Formula & Symmetry & Functional & Result \\
\hline
CsICl$_{6}$ & R$\bar{3}$ & DD-r2SCANH & calculated minimum direct band gap 4.409 eV; 50th-percentile optical transition energy 6.826 eV \\
In$_{2}$PtCe & Cmcm & r²SCAN & total magnetic moment per atom 0.23 μB per atom \\